Simulation summary

Ge-site Au (Au_Ge) in cubic In2Ge2O7 (indium germanate) (Fd-3m) (1 in 8) was studied in PBEsol+D3(BJ), where its total spin moment ms of the cell equals 0.999 Bohr magnetons and its maximum spin magnetic moment on a single atom equals 0.343 Bohr magnetons.